Simulation summary

[r²SCAN] NiAu₆Zn₁₂ in R3̄m, no. 166, Au-197 Mossbauer data: gold quadrupole splitting Δ = -2.08 mm/s, main component V_zz of the EFG tensor at Au = -17.8 ×10²¹ V/m², Au quadrupolar asymmetry parameter η_Q = 0.80
[r²SCAN] CaIrSi₂ in Cmcm, no. 63, Ir-193 Mossbauer data: iridium quadrupole splitting Δ = 2.66 mm/s, main component V_zz of the EFG tensor at Ir = 15.2 ×10²¹ V/m², Ir quadrupolar asymmetry parameter η_Q = 0.91
[r²SCAN] SrPdAuIn₂ in P4/nmm, no. 129, Au-197 Mossbauer data: gold quadrupole splitting Δ = -0.28 mm/s, main component V_zz of the EFG tensor at Au = -2.66 ×10²¹ V/m², Au quadrupolar asymmetry parameter η_Q = 0.00
[r²SCAN] Ba₃LaRuIrO₉ in P6₃mc, no. 186, Ir-193 Mossbauer data: iridium quadrupole splitting Δ = 6.29 mm/s, main component V_zz of the EFG tensor at Ir = 40.8 ×10²¹ V/m², Ir quadrupolar asymmetry parameter η_Q = 0.06
[r²SCAN] NbFe2Ir in P4/mmm, 193Ir Mössbauer spectrum: iridium quadrupole splitting Δ = 0.75 mm/s, main component V_zz of the EFG tensor at Ir = 4.86 ×10²¹ V/m², Ir quadrupolar asymmetry parameter η_Q = 0.00
[r²SCAN] ZrAuZn₃ in P2₁/m, no. 11, Au-197 Mossbauer data: gold quadrupole splitting Δ = 0.78 mm/s, main component V_zz of the EFG tensor at Au = 7.32 ×10²¹ V/m², Au quadrupolar asymmetry parameter η_Q = 0.16
[r²SCAN] AuIrS2 in P2/c, 197Au Mössbauer spectrum: gold quadrupole splitting Δ = -4.16 mm/s, main component V_zz of the EFG tensor at Au = -39.0 ×10²¹ V/m², Au quadrupolar asymmetry parameter η_Q = 0.20
[r²SCAN] LaNiAuAl₂ in P4/nmm, no. 129, Au-197 Mossbauer data: gold quadrupole splitting Δ = 0.55 mm/s, main component V_zz of the EFG tensor at Au = 5.21 ×10²¹ V/m², Au quadrupolar asymmetry parameter η_Q = 0.00